PET-OMAD-S (machine-learned potential) predicts that TeO3 (P6322) has an energy relative to the R-3c phase of 57.12 meV/atom. SevenNet-l3i5+D3(BJ) (machine-learned potential) predicts that Lu2Se3 (P-3m1) has an energy relative to the R-3c phase of 42.97 meV/atom.